{"formula": "CaLaAsSe", "sg": "R3m", "case": "at 600 K", "xc": "r²SCAN+rVV10", "frequency below which heat is carried (50%) [cm-1]": 65, "frequency below which heat is carried (90%) [cm-1]": 117}
{"formula": "yttrium chromium titanium oxide (YCrTiO5)", "sg": "Pbam", "case": "at 600 K", "xc": "r²SCAN+U", "frequency below which heat is carried (50%) [cm-1]": 78, "frequency below which heat is carried (90%) [cm-1]": 338}
{"formula": "Hf(SeO3)2", "sg": "R3", "case": "at 300 K", "xc": "r²SCAN+rVV10", "frequency below which heat is carried (50%) [cm-1]": 47, "frequency below which heat is carried (90%) [cm-1]": 198}
{"formula": "olivine-type NaSmGeO4", "case": "at 300 K", "xc": "r2SCAN", "frequency below which heat is carried (50%) [cm-1]": 51, "frequency below which heat is carried (90%) [cm-1]": 131}
{"formula": "VO(PO4)", "sg": "P4/n", "case": "at 600 K", "xc": "r²SCAN+rVV10", "frequency below which heat is carried (50%) [cm-1]": 82, "frequency below which heat is carried (90%) [cm-1]": 396}
{"formula": "CaNi(CO3)2", "sg": "R-3", "case": "at 300 K", "xc": "r²SCAN+U", "frequency below which heat is carried (50%) [cm-1]": 79, "frequency below which heat is carried (90%) [cm-1]": 198}
{"formula": "intermetallic FeAl2", "sg": "Fddd", "case": "at 600 K", "xc": "r2SCAN", "frequency below which heat is carried (50%) [cm-1]": 136, "frequency below which heat is carried (90%) [cm-1]": 304}
{"formula": "yttrium cobalt boride (YCoB2)", "sg": "Pnma", "case": "at 600 K", "xc": "r2SCAN", "frequency below which heat is carried (50%) [cm-1]": 106, "frequency below which heat is carried (90%) [cm-1]": 160}
{"formula": "DyCrTeO6", "sg": "P-31c", "case": "at 600 K", "xc": "r²SCAN+U", "frequency below which heat is carried (50%) [cm-1]": 71, "frequency below which heat is carried (90%) [cm-1]": 260}
{"formula": "chalcopyrite CuBSe2", "sg": "I-42d", "case": "at 300 K", "xc": "r2SCAN", "frequency below which heat is carried (50%) [cm-1]": 45, "frequency below which heat is carried (90%) [cm-1]": 118}
{"formula": "tau-Co20Al3B6", "case": "at 600 K", "xc": "r2SCAN", "frequency below which heat is carried (50%) [cm-1]": 80, "frequency below which heat is carried (90%) [cm-1]": 170}
{"formula": "NiGeTeO6", "sg": "P-31c", "case": "at 300 K", "xc": "r²SCAN+U", "frequency below which heat is carried (50%) [cm-1]": 80, "frequency below which heat is carried (90%) [cm-1]": 214}
{"formula": "marcasite-type RuP2", "sg": "Pnnm", "case": "at 300 K", "xc": "r2SCAN", "frequency below which heat is carried (50%) [cm-1]": 120, "frequency below which heat is carried (90%) [cm-1]": 267}
{"formula": "bismuth selenide (Bi8Se9)", "sg": "R-3m", "case": "at 300 K", "xc": "r²SCAN+rVV10", "frequency below which heat is carried (50%) [cm-1]": 34, "frequency below which heat is carried (90%) [cm-1]": 94}
{"formula": "La2CuTiS5", "sg": "Cmc21", "case": "at 600 K", "xc": "r2SCAN", "frequency below which heat is carried (50%) [cm-1]": 44, "frequency below which heat is carried (90%) [cm-1]": 112}
{"formula": "strontium aluminum phosphide (Sr3Al2P4)", "sg": "Pnnm", "case": "at 600 K", "xc": "r²SCAN+rVV10", "frequency below which heat is carried (50%) [cm-1]": 53, "frequency below which heat is carried (90%) [cm-1]": 195}